DFT results

## free-standing Hf$_{0.5}$Zr$_{0.5}$O$_2$ slab (parent phase: polar orthorhombic Pca21, orientation: (111), cation layers: 5), polar c axis, alternating Hf and Zr planes, 1×2 supercell, 3 F⁻ adsorbed on the positive surface and 3 O replaced by F on the negative surface per 91 Å² cell
r²SCAN+rVV10 results
remark: not checked against measurements; the k-mesh can miss a band edge
ionisation energy (polarization's positive face): 7.03 eV
ionisation energy (polarization's negative face): 6.43 eV
electron affinity (polarization's positive face): 3.02 eV
electron affinity (polarization's negative face): 2.42 eV
theoretical band gap (counting any surface states): 4.01 eV

## isolated slab with 6 metal-atom layers built from bulk antipolar Pbca ZrO$_2$ in the (100) orientation, indexed using lattice constants 10.1 × 5.3 × 5.1 Å, O-to-N exchange, 1 × (3 O out, 2 N in) per face per lateral cell of 27 Å²
r²SCAN+rVV10 results
remark: not checked against measurements; the k-mesh can miss a band edge
ionisation energy (mean of both faces): 5.33 eV
electron affinity (mean of both faces): 2.63 eV
theoretical band gap (counting any surface states): 2.70 eV

## free-standing HfO$_2$ slab (parent phase: polar orthorhombic Pca21, orientation: (011), cation layers: 4), c as polar axis, positive polar surface functionalized with OH⁻ and negative one with H⁺, areal density 1 per 37 Å² each
HSE06 on r²SCAN+rVV10 geometries results
remark: this method missed its lab check; sensitive to the arrangement of H; the k-mesh can miss a band edge
ionisation energy (from the bulk band edge, polarization's positive face): 8.17 eV
ionisation energy (from the bulk band edge, polarization's negative face): 6.88 eV